Simulation summary

Formula & Space group & System & Functional & Remark & Result \\
\hline
bare α-Al2O3(0001) & - & F atom (bonded to Al of the surface) of the adsorbed product of the step MoF6 → MoF5* + F*, coverage 0.73 per nm² & PBEsol ΔSCF on r²SCAN+rVV10 geometries & not checked against measurements; the product may have lower forms & F 1s BE shift (reference: F attached to Mo in MoF$_6$ vapor) -4.05 eV \\
a-SiO$_2$ with a low mass density & - & one triplet O2 molecule, deepest energy well in a single cell, centered 3.03 Å from the closest atom of the undisturbed matrix, with a closest O–O contact of 3.07 Å & r²SCAN on r²SCAN+rVV10 geometries & not checked against measurements; the glass is a bond-switching model; the search can miss sites where the gas takes an electron or reacts & solution energy (relative to the free gas, negative if bound) -0.11 eV \\
amorphous In-Ga-Zn oxide (In:Ga:Zn = 5:1:6) & - & O atom (neighbours Zn at 1.96 Å (which has 4 O), Zn at 1.99 Å (4 O), In at 2.05 Å (5 O); 3.53 Å from the defect) at an O vacancy (charge 0; the missing O was bonded to 2 In and 1 Ga; nearest metals Ga at 1.5 Å, In at 1.8 Å, Zn at 3.2 Å, In at 3.3 Å and Zn at 3.4 Å) & r²SCAN ΔSCF & not checked against measurements; a learned potential made the glass; includes a lasting rearrangement of the glass & O 1s core-level binding energy shift relative to the O average in the defect-free film -0.38 eV \\
gaseous BHBr2 & - & 10 Pa in 100 Pa N$_2$ & unimolecular rate theory on ωB97M-V//PBE0-D3(BJ) & this method missed its lab check on main-group rates & log10(k$_{tot}$/s⁻¹) for one-step unimolecular decomposition at 100 °C -35.3; log10(k$_{tot}$/s⁻¹) for one-step unimolecular decomposition at 200 °C -25.4; log10(k$_{tot}$/s⁻¹) for one-step unimolecular decomposition at 300 °C -19.0; log10(k$_{tot}$/s⁻¹) for one-step unimolecular decomposition at 400 °C -14.5 \\
zincblende GaSb & #216 & point defect Mo$_\text{i}$ & DD-RSH-CAM & an unsure finite-size correction; a lower state may be missing; spin-orbit coupling matters here, and is left out; less sure for a partly filled d or f shell; this method missed its lab check & (1+/0) donor level above the valence band 0.40 eV; (1+/0) donor level below the conduction band 0.61 eV \\
an adlayer of SiH3 on Si-terminated CoSi2(111) & - & 1.12 nm² cell & r²SCAN+rVV10//rev-vdW-DF2 & not checked against measurements & average formation energy per adsorbate at a coverage of 0.9 nm⁻², relative to gas-phase SiH$_4$ and H$_2$ -1.02 eV; average formation energy per adsorbate at a coverage of 1.8 nm⁻², relative to gas-phase SiH$_4$ and H$_2$ -1.04 eV; average formation energy per adsorbate at a coverage of 2.7 nm⁻², relative to gas-phase SiH$_4$ and H$_2$ -1.03 eV; average formation energy per adsorbate at a coverage of 3.6 nm⁻², relative to gas-phase SiH$_4$ and H$_2$ -1.01 eV; average formation energy per adsorbate at a coverage of 4.5 nm⁻², relative to gas-phase SiH$_4$ and H$_2$ -0.99 eV; average formation energy per adsorbate at a coverage of 5.4 nm⁻², relative to gas-phase SiH$_4$ and H$_2$ -0.94 eV \\
amorphous In-Ga-Zn oxide (In:Ga:Zn = 3:1:2) & - & O atom (bonded to 1 In and 2 Zn; 3.49 Å from the defect) at an O vacancy holding one H (charge +1; as H on metal; the missing O was bonded to 3 In and 1 Ga; nearest metals In at 2.0 Å, In at 2.2 Å, In at 2.3 Å, Ga at 2.8 Å and Zn at 3.2 Å) & LAK on r²SCAN geometries & such values missed their lab check; a learned potential made the glass & nuclear quadrupole coupling constant C_Q of ¹⁷O 3.94 MHz \\
a shorted capacitor of wurtzite GaN (0001) between Ta-ended TaC(111) electrodes & - & 8 cation planes thick, rock-salt TaC strained to fit the film, single domain & RPBE on r²SCAN+rVV10 geometries & not checked against measurements; an interface reacted; a band edge is near the Fermi level in r2SCAN+rVV10, so carriers may spill into the film & out-of-plane electric field in the film (negative when opposite to the polarization) -1.9 MV/cm \\